First-principles data

Task: estimate the r2SCAN+rVV10 result for a single Cu adatom at a B-type step on Cu(111) with Co in every other edge site (remark: the added element's arrangement is assumed).
Answer: adatom energy at the step bottom relative to the terrace -0.734 eV